DFT results

a-InGaZnO4 obtained at a quenching rate of 3 K ps⁻¹, Ga atom (with a share of the trapped electrons; neighbours O at 1.84, 1.89 and 1.99 Å; nearest metal In at 2.81 Å; 1.64 Å from the defect) at an O vacancy (charge 0; the missing O was bonded to 2 In and 1 Ga; nearest metals Ga at 1.6 Å, In at 1.8 Å, In at 2.4 Å, Ga at 3.3 Å and Zn at 3.4 Å) by r2SCAN ΔSCF (remark: not checked against measurements; a learned potential made the glass) -> ΔBE(Ga 2p) relative to the Ga mean in the defect-free film -0.47 eV